Task: estimate the r²SCAN molecular dynamics result for the recoil ejection of WCl from the surface of initially bare W(110), then modified (added Cl: 7.1 per nm²) (kick along the outward normal to the group WCl as a whole with ligands that it shared with its neighbours, which has 10 W-W, 1 W-Cl and 2 Cl-W bonds to the surface and whose W lies 1.93 Å below the highest atom, 0.85 nm² cell at 0 K, one trajectory after a recoil of 12.68 eV).
Answer: magnetic moment summed over the atomic spheres of the WCl at 16.15 fs 0.00 μB, magnetic moment summed over the atomic spheres of the WCl at 33.79 fs 0.00 μB, magnetic moment summed over the atomic spheres of the WCl at 53.72 fs 1.95 μB, magnetic moment summed over the atomic spheres of the WCl at 76.16 fs 2.45 μB, magnetic moment summed over the atomic spheres of the WCl at 101.92 fs 3.26 μB and magnetic moment summed over the atomic spheres of the WCl at 136.14 fs 3.63 μB